Calculated properties

According to r2SCAN, TiVIr2 (space group Cmcm, No. 63) has a first-neighbor distance r(V–V) of 2.54 Å, a distance between the nearest vanadium and iridium atoms of 2.58 Å and a distance between the nearest titanium and iridium atoms of 2.61 Å.

At the r2SCAN level, Pd2PtCu2 (space group Cmmm, No. 65) shows a distance between the nearest palladium and copper atoms of 2.63 Å and a distance between the nearest platinum and copper atoms of 2.64 Å.

According to r²SCAN+U, K3SrPu2O9 (space group Cm, No. 8) has a distance between the nearest plutonium and oxygen atoms of 1.91 Å, a distance between the nearest strontium and oxygen atoms of 2.39 Å and a distance between the nearest potassium and oxygen atoms of 2.79 Å.

At the r2SCAN level, Sc4GeC2 (space group Cmcm) shows a distance between the nearest scandium and carbon atoms of 2.26 Å and a distance between the nearest scandium and germanium atoms of 2.73 Å.

According to r2SCAN, KPa2O5F (space group P4/mmm, No. 123) has a distance between the nearest protactinium and oxygen atoms of 2.14 Å, a distance between the nearest protactinium and fluorine atoms of 2.33 Å and a distance between the nearest potassium and oxygen atoms of 2.97 Å.

At the r2SCAN level, VFePd6 (space group P4/mmm) shows a distance between the nearest iron and palladium atoms of 2.73 Å, a first-neighbor distance r(Pd–Pd) of 2.73 Å and a distance between the nearest vanadium and palladium atoms of 2.73 Å.

At the r2SCAN level, Mn3S4 (space group Fd-3m, No. 227) shows a distance between the nearest manganese and sulfur atoms of 2.37 Å.

According to r2SCAN, Y2MnPt3Ga4 (space group P-4m2, No. 115) has a distance between the nearest platinum and gallium atoms of 2.46 Å, a distance between the nearest manganese and gallium atoms of 2.55 Å and a distance between the nearest yttrium and platinum atoms of 3.14 Å.

According to r²SCAN+rVV10, Ca6P2NBr3 (space group C2/m, No. 12) has a distance between the nearest calcium and nitrogen atoms of 2.50 Å, a distance between the nearest calcium and phosphorus atoms of 2.79 Å and a distance between the nearest calcium and bromine atoms of 3.07 Å.

At the r²SCAN+rVV10 level, C6H4BrCu2N5 (space group Cc, No. 9) shows a distance between the nearest carbon and hydrogen atoms of 1.08 Å, a first-neighbor distance r(N–N) of 1.32 Å, a distance between the nearest carbon and nitrogen atoms of 1.34 Å, a first-neighbor distance r(C–C) of 1.38 Å, a distance between the nearest copper and nitrogen atoms of 1.89 Å and a distance between the nearest copper and bromine atoms of 2.54 Å.

At the r2SCAN level, TaNbNi (space group Ima2) shows a first-neighbor distance r(Ni–Ni) of 2.42 Å, a distance between the nearest niobium and nickel atoms of 2.63 Å and a distance between the nearest tantalum and nickel atoms of 2.63 Å.

At the r2SCAN level, YbPt (space group Pnma, No. 62) shows a first-neighbor distance r(Pt–Pt) of 2.81 Å and a distance between the nearest ytterbium and platinum atoms of 2.90 Å.

According to r2SCAN, Mg3Ir2In (space group Cmmm, No. 65) has a distance between the nearest magnesium and iridium atoms of 2.72 Å and a distance between the nearest magnesium and indium atoms of 2.86 Å.

According to r2SCAN, RbCO2N5 (space group Cc, No. 9) has a distance between the nearest oxygen and nitrogen atoms of 1.22 Å, a first-neighbor distance r(N–N) of 1.32 Å, a distance between the nearest carbon and nitrogen atoms of 1.33 Å and a distance between the nearest rubidium and oxygen atoms of 2.94 Å.

At the r²SCAN+rVV10 level, K2Pa2NpSe6 (space group C2/m) shows a distance between the nearest protactinium and selenium atoms of 2.89 Å, a distance between the nearest neptunium and selenium atoms of 2.94 Å and a distance between the nearest potassium and selenium atoms of 3.30 Å.

According to r2SCAN, ScCuGa2 (space group Cmcm, No. 63) has a distance between the nearest copper and gallium atoms of 2.50 Å and a distance between the nearest scandium and copper atoms of 2.79 Å.

At the r2SCAN level, Ag3TeS (space group P-1, No. 2) shows a distance between the nearest silver and sulfur atoms of 2.45 Å and a distance between the nearest silver and tellurium atoms of 2.77 Å.

At the r2SCAN level, Sr3U4N9 (space group R3) shows a distance between the nearest uranium and nitrogen atoms of 2.15 Å and a distance between the nearest strontium and nitrogen atoms of 2.69 Å.

At the r2SCAN level, Cs4KAu5 (space group P4/mmm, No. 123) shows a first-neighbor distance r(Au–Au) of 3.09 Å, a distance between the nearest potassium and gold atoms of 3.36 Å and a distance between the nearest cesium and gold atoms of 3.69 Å.

At the r2SCAN level, Cs2KAlH6 (space group Fm-3m) shows a distance between the nearest aluminum and hydrogen atoms of 1.78 Å, a distance between the nearest potassium and hydrogen atoms of 2.64 Å and a distance between the nearest cesium and hydrogen atoms of 3.16 Å.

According to r2SCAN, SrCuP2 (space group Fmm2, No. 42) has a first-neighbor distance r(P–P) of 2.19 Å, a distance between the nearest copper and phosphorus atoms of 2.35 Å and a distance between the nearest strontium and phosphorus atoms of 3.08 Å.

According to r2SCAN, LaMg9Ag2 (space group I4_1/amd, No. 141) has a distance between the nearest magnesium and silver atoms of 2.87 Å and a distance between the nearest lanthanum and magnesium atoms of 3.67 Å.

At the r²SCAN+rVV10 level, Rb3SmTm2Te6 (space group C2/m, No. 12) shows a distance between the nearest thulium and tellurium atoms of 3.06 Å, a distance between the nearest samarium and tellurium atoms of 3.14 Å and a distance between the nearest rubidium and tellurium atoms of 3.57 Å.

According to r²SCAN+U, Cd2PdNpO6 (space group C2/m, No. 12) has a distance between the nearest neptunium and oxygen atoms of 1.90 Å, a distance between the nearest palladium and oxygen atoms of 2.01 Å and a distance between the nearest cadmium and oxygen atoms of 2.16 Å.

According to r2SCAN, Tb2Rh3Ge5 (space group Ibam, No. 72) has a distance between the nearest rhodium and germanium atoms of 2.37 Å and a distance between the nearest terbium and germanium atoms of 2.96 Å.

According to r2SCAN, FeCo3Ga2 (space group P-3m1, No. 164) has a distance between the nearest cobalt and gallium atoms of 2.42 Å and a distance between the nearest iron and cobalt atoms of 2.46 Å.

According to r2SCAN, HfTi3C2 (space group P-3m1, No. 164) has a distance between the nearest titanium and carbon atoms of 2.13 Å and a distance between the nearest hafnium and carbon atoms of 2.23 Å.

At the r²SCAN+rVV10 level, magnesium gallium selenide (MgGa2Se4) (space group I-42m, No. 121) shows a distance between the nearest gallium and selenium atoms of 2.43 Å and a distance between the nearest magnesium and selenium atoms of 2.56 Å.

At the r2SCAN level, Ti5RhPt4 (space group P4/mmm, No. 123) shows a distance between the nearest titanium and rhodium atoms of 2.68 Å and a distance between the nearest titanium and platinum atoms of 2.78 Å.

At the r2SCAN level, Tl2Pb2NpO6 (space group C2/m, No. 12) shows a distance between the nearest neptunium and oxygen atoms of 2.00 Å, a distance between the nearest lead and oxygen atoms of 2.34 Å and a distance between the nearest thallium and oxygen atoms of 2.65 Å.

At the r2SCAN level, La3Ir2PtSn3 (space group P-62m, No. 189) shows a distance between the nearest platinum and tin atoms of 2.84 Å, a distance between the nearest iridium and tin atoms of 2.88 Å and a distance between the nearest lanthanum and iridium atoms of 3.10 Å.

At the r²SCAN+rVV10 level, MgInNpCl6 (space group P-31c) shows a distance between the nearest magnesium and chlorine atoms of 2.51 Å, a distance between the nearest neptunium and chlorine atoms of 2.75 Å and a distance between the nearest indium and chlorine atoms of 3.13 Å.